Q: What does r²SCAN+rVV10 give for the (010) surface of NiCu5Al6 (Cmmm) (6.2 Å film)?
A: The workfunction is 4.76 eV.